Calculated properties

LuMg₂TaN₄ in P2/c / DFT (r2SCAN) / energy of formation -1.5 eV/atom
BaBeSe₂ in C2/c / DFT (PBE) / energy of formation -1.4 eV/atom
BeAl2O4 in Fd-3m / DFT (r2SCAN) / density 3.71 g/cm³ / energy above competing phases 54 meV/atom / cohesive energy 6.37 eV/atom; vs lab value: BeAl2O4 (chrysoberyl, Pnma): density = 3.7 g/cm³ (from specific gravity)
ReO₂Cl₂ in I4/mmm / r²SCAN+rVV10 / energy of formation -1.3 eV/atom